Formula & Symmetry & Method & Result \\
\hline
PuOsB$_4$ & Pbam, orthorhombic & r2SCAN meta-GGA & G-modulus 200 GPa; Young's modulus of elasticity 470 GPa; Poisson coefficient 0.18; density ρ 12.8 g/cm^3; bulk modulus (K) 243 GPa; elastic anisotropy (universal index) 0.06 \\
Eu$_2$(CN$_2$)Cl$_2$ & C2/m, monoclinic & r2SCAN meta-GGA & stiffness coefficient c$_{44}$ 16.9 GPa; stiffness coefficient c$_{55}$ 28.6 GPa; stiffness coefficient c$_{66}$ 15.1 GPa; stiffness coefficient c$_{15}$ -8.9 GPa; stiffness coefficient c$_{25}$ -3.7 GPa; stiffness coefficient c$_{35}$ -0.2 GPa \\
CaAuO2 & C2/m & r2SCAN meta-GGA & VB1–VB2 splitting 0.46 eV \\
BaMnO2Se & Cmcm & r2SCAN meta-GGA & Weiss temperature -35 K \\